Simulation summary

| Compound | Symmetry | System | Theory | Remark | Electron effective mass m* [m_e] | measured |
|---|---|---|---|---|---|---|
| Hf2ZrTiO8 | P-42m | +2.4% biaxial strain in the (001) plane | r2SCAN meta-GGA | doubtful | 2.84 | - |
| SnSSe | - | isolated sheet | DFT (PBEsol) | - | 0.33 | - |
| SnBr4 | P2_1/c, no. 14 | +0.75% shear strain between [010] and [001] | r2SCAN+D3(BJ) | - | 0.73 | - |
| CuPt-ordered InGaP2 | R3m, no. 160 | +1.5% biaxial strain in the (0001) plane, other dimensions held | DFT (PBE) | - | 0.05 | InGaP2 (partially ordered, R3m): electron mass 0.08 m_e (film, from linear shift of interface free-electron to acceptor line in GaAs/InGaP2 heterostructure, magneto-photoluminescence) |
| YScInN3 | C2/m | at 12 GPa | r2SCAN meta-GGA | - | 0.42 | - |
| LaAgSeTe | P2_1/c, no. 14 | - | WC | - | 0.25 | - |
| GaAl4Sb5 | Imm2 | - | DFT (PBEsol) | - | 0.16 | - |
| monoclinic HfO2 | P21/c | -0.75% biaxial strain in the (001) plane | DFT (PBEsol) | - | 1.23 | - |
| InBN2 | P-4m2, no. 115 | - | DFT (PBEsol) | - | 0.16 | - |
| RbGaH4 | I-4m2 | +1.5% shear strain between [001] and [110] | DFT-LDA | - | 0.35 | - |
| Ga3P2N | - | isolated sheet | DFT (PBEsol) | - | 0.14 | - |
| Hf3ZrO8 | P-1 | - | DFT (PBE) | - | 0.92 | - |
| Y6AlN7 | C2/m, no. 12 | - | r2SCAN+rVV10 | doubtful | 0.26 | - |
| Ge5Si11 | Pm, no. 6 | - | PBE+rVV10L | - | 0.27 | - |
| ScTaO4 | P-4m2 | at 2.5 GPa | DFT-LDA | doubtful | 0.61 | - |
| GeZn2O3 | P3m1, no. 156 | - | DFT (PBE) | doubtful | 0.29 | - |
| Mo2SeTe3 | P-6m2 | - | rev-vdW-DF2 | - | 0.67 | - |
| MoSeS | C2/m, no. 12 | -2% biaxial strain in the (100) plane | PBE+D3(BJ) | doubtful | 0.48 | - |
| Ge5Si7 | P3m1 | - | DFT (PBE) | - | 0.31 | - |
| TaNbO5 | Pm | -2.25% uniaxial strain along [100], other dimensions held | DFT (PBE) | doubtful | 0.53 | - |
| KNaNiF4 | Fmm2 | -0.5% biaxial strain in the (001) plane | DFT (PBE) | - | 8.87 | - |
| SrC2N2S2 | C2/c | - | r2SCAN meta-GGA | doubtful | 1.63 | - |
| AgGaSeS | I2_12_12_1, no. 24 | -3% biaxial strain in the (001) plane | DFT-LDA | - | 0.07 | - |
| ScYO3 | R3c, no. 161 | -2.25% uniaxial strain along [0001] | DFT (PBEsol) | - | 0.93 | - |
| orthorhombic FeS2 | - | +3% biaxial strain in the (001) plane | DFT (PBE) | - | 1.50 | - |
| LaYO3 | P-3m1, no. 164 | - | AM05 | - | 1.04 | - |
| Ge3Si3N8 | P-6, no. 174 | +2% biaxial strain in the (0001) plane | DFT (PBEsol) | - | 0.35 | - |
| H2TaNbO6 | R3, no. 146 | - | DFT (PBE) | - | 0.78 | - |
| TiO2 | P3_221, no. 154 | +1.6% uniaxial strain along [1-100], other dimensions held | PBEsol+U | - | 1.40 | unstrained TiO2 (anatase, I41/amd): electron mass 1 m_e (single crystal) |
| InTaCl8 | P2, no. 3 | - | DFT (PBE) | doubtful | 2.14 | - |
| MgAl2O4 | R3m | -0.5% biaxial strain in the (0001) plane | LAK | - | 0.39 | - |
| HfGe2SiO8 | P3 | +2.4% biaxial strain in the (0001) plane | DFT (PBE) | - | 0.73 | - |